Simulation summary

[DFT-HSE06] ScF3 (scandium trifluoride) (space group Pnma): calculated band gap = 8.34 eV
[r²SCAN+rVV10] GaB2 (space group P6/mmm): density = 5.44 g/cm³, energy above competing phases = 388 meV/atom, cohesive energy = 4.82 eV/atom, states at Fermi level = 0.15 per eV per atom
[DFT-r2SCAN] La6MoO12 (space group R-3): bulk modulus = 130 GPa
[DFT-r2SCAN] Ba4Zn2O (space group P4/nmm): shear modulus = 15 GPa, Young's modulus = 37 GPa
[r²SCAN+rVV10] La4LuON4 (space group C2/m): shear modulus = 78 GPa, Young's modulus = 196 GPa
[r²SCAN+rVV10] TaS (space group P4/nmm), (111) surface: work function = 4.11 eV
[HSE06+D3] Y2GaAlS6 (space group R3m): energy of formation = -1.63 eV per atom
[r²SCAN+rVV10] Cs3Ga9Al4As10 (space group Pm-3): volume = 24.3 Å³ per atom